r2SCAN meta-GGA predicts that rhombohedral W$_{2}$V$_{11}$ (R-3m) has a stiffness coefficient c$_{11}$ of 292 GPa, a stiffness coefficient c$_{12}$ of 134 GPa, a stiffness coefficient c$_{13}$ of 120 GPa, a stiffness coefficient c$_{33}$ of 275 GPa, a stiffness coefficient c$_{44}$ of 51.7 GPa and a stiffness coefficient c$_{14}$ of -2.2 GPa.